MoF6 adsorbed on chlorinated monoclinic HfO2(-111), with 2.3 terminal Cl and 6.9 bridging Cl per nm² (1.31 nm² cell) was studied in HSE06-D3(BJ)//r²SCAN+rVV10 (remark: not checked against measurements; includes the strain of a crowded layer), where its energy of molecular adsorption, with negative values meaning bound equals -0.41 eV.

The reaction [C4H9S]* + WF6 → F* + [C4H9S]WF5 at a full inhibitor layer of butanethiol (bound by BuSH → C4H9S* + ½ H2; 5.6 per nm²), less one molecule per cell, on clean (100) surface of TiN (lateral cell area 1.78 nm², under 10 Pa of gas) was studied in transition-state theory on optB88-vdW//r²SCAN+rVV10 (remark: not checked against measurements; from a constrained structure, not a true saddle; the reference layer relaxed to a lower form; the top may be a constrained point on the way into the layer; with estimated vibrations), where its Arrhenius E_a of the reaction from the adsorbed state at 400 °C equals 0.69 eV, its log10 of the rate constant from the adsorbed state in s⁻¹ at 400 °C equals 5.7 and its log10 of the reaction probability per impingement at T = 400 °C equals -5.8.

Within transition-state theory on rev-vdW-DF2//r²SCAN+rVV10, the reaction CCTBA → Co2(CO)5(C6H10)* + CO (CCTBA = dicobalt hexacarbonyl tert-butylacetylene) at a full inhibitor layer of (dimethylamino)trimethylsilane (bound by SiMe3(NMe2) + H* → SiC3H9* + C2H7N; 2.8 per nm²), less one molecule per cell, on a-SiO2 with a surface OH coverage of 4.1 per nm² (lateral cell area 1.45 nm², under 10 Pa of gas) (remark: not checked against measurements; from a constrained structure, not a true saddle; one patch of a glass that a learned potential made; the slab has a lower form; with estimated vibrations) is found to have an Arrhenius E_a of the reaction from the adsorbed state at 250 °C of 1.54 eV, a log10 of the rate constant from the adsorbed state in s⁻¹ at 250 °C of -0.3, a log10 of the backward rate constant (s⁻¹) at 250 °C of 11.7 and a log10 of the reaction probability per impingement at T = 250 °C of -12.7.

The reaction Hf(MeCp)2Me2 → C14H19Hf* + H* (by C-H scission; Hf(MeCp)2Me2 = dimethylbis(methylcyclopentadienyl)hafnium) at a full inhibitor layer of acetic acid (bound by AcOH → C2H3O2* + ½ H2; 7.4 per nm²), less one molecule per cell, on clean W(110) surface (supercell area of 1.48 nm²) was studied in r²SCAN+rVV10 (remark: not checked against measurements), where its E_TS relative to the separated reactants equals 2.21 eV and its inhibitor-induced shift in transition-state energy (inhibited minus uninhibited surface, each at its best site) equals 4.80 eV.